compound & system & functional & remark & result \\
\hline
inward diffusion of N at the ferromagnetic Co(0001) surface & the most weakly bound atom of an adsorbed layer of 4.2 N atoms/nm² (2 per cell), with the others left on the surface, from its most stable site up to 2.15 Å deep to that 2.15 to 4.3 Å deep & rev-vdW-DF2 & not checked against measurements & ZPE-uncorrected overall barrier 1.47 eV; zero-point energy (ZPE) contribution to the activation barrier -0.01 eV; preexponential factor A at 300 °C 7.4e+12 s⁻¹ \\
hydroxylated (-111) surface of monoclinic HfO$_{2}$, bearing 2.3 terminal and 2.3 bridging OH groups per square nanometre & reaction O-H* + O-Hf(NEtMe)3* → (O)2Hf(NEtMe)2* + HNEtMe (later ligand exchange; following O-H* + Hf(NEtMe)4 → O-Hf(NEtMe)3* + HNEtMe; the grafted Hf is bonded to two O of the surface), 1.31 nm² supercell & HSE06-D3(BJ)//r2SCAN+rVV10 & r2SCAN+rVV10 missed its lab check on barriers; a higher saddle may lie on the way; the path ends above the lowest product, and the step's own rise may be far lower & overall barrier height, largest energy difference between any state and a later, higher one, counting desorption 1.60 eV \\